Compound	System	Functional	Remark	Result
amorphous SiO<sub>2</sub> surface with an OH density of 4.1 nm⁻²	reaction APTES → C9H22NO3Si* + H* (by N-H scission, opening one of the surface's Si-O bonds; APTES = (3-aminopropyl)triethoxysilane), surface cell area 1.45 nm², p = 10 Pa	transition-state theory on optB88-vdW//r²SCAN+rVV10	r2SCAN+rVV10 missed its lab check on sticking probabilities; a lower path may exist; one patch of a glass that a learned potential made; the slab has a lower form; with estimated vibrations	log10 of the rate constant of the reaction from the adsorbed state in s⁻¹ (250 °C) 0.1
NH<sub>2</sub>/NH-terminated amorphous Si<sub>3</sub>N<sub>4</sub> (4.3 NH<sub>2</sub>/nm², 4.3 NH/nm²)	reaction N-H* + MoCl5 → N-MoCl4* + HCl at a full inhibitor layer of 1,2,4-triazole (bound by triazole + NH2* → C2H2N3* + NH3; 3.4 per nm²), surface cell area 1.16 nm², p = 10 Pa	transition-state theory on optB88-vdW//r²SCAN+rVV10	not checked against measurements; its edge-sharing tetrahedra may be unusually reactive; one patch of a glass that a learned potential made; the slab has a lower form; with estimated vibrations	log10 of the rate constant of the reaction from the adsorbed state in s⁻¹ (400 °C) -9.1
amorphous Al<sub>2</sub>O<sub>3</sub> surface with an OH density of 7.2 nm⁻²	reaction C3H9Si* + H2 → C3H10Si + H* at a full inhibitor layer of chlorotrimethylsilane (bound by SiMe3Cl + H* → SiC3H9* + HCl; 2.7 per nm²), surface cell area 1.11 nm², p = 10 Pa	transition-state theory on optB88-vdW//r²SCAN+rVV10	r2SCAN+rVV10 missed its lab check on layers' densities and losses; one patch of a glass that a learned potential made; the slab has a lower form; with estimated vibrations	log10 of the rate constant of the reaction from the adsorbed state in s⁻¹ (250 °C) -11.8